DFT results

At the ωB97X-D3(BJ) level, gaseous IO⁺ (triplet, cation of: iodine monoxide) shows a O-I distance of 1.781 Å.